Calculated properties

HSE06 on r2SCAN geometries gives an O atom (neighbours Zn at 1.96 Å (which has 4 O), Ga at 2.07 Å (5 O), In at 2.28 Å (6 O), In at 2.31 Å (5 O); 2.84 Å from the defect) at an O vacancy holding two H (charge +1; as one H on metal and a hydroxyl; the missing O was bonded to 1 In and 2 Ga; nearest metals Ga at 2.0 Å, Ga at 2.2 Å, In at 2.3 Å, Zn at 2.9 Å and Zn at 3.0 Å) in InGaZnO4 (amorphous) (remark: not checked against measurements; a learned potential made the glass; it may ionize in a larger cell; this form is never the stable one in HSE06) an isotropic ¹⁷O hyperfine constant a_iso of -73.1 MHz, a principal ¹⁷O hyperfine coupling constant of smallest magnitude of -64.8 MHz, a ¹⁷O hyperfine tensor eigenvalue of second-largest magnitude of -64.9 MHz and a principal ¹⁷O hyperfine coupling constant of largest magnitude of -89.7 MHz.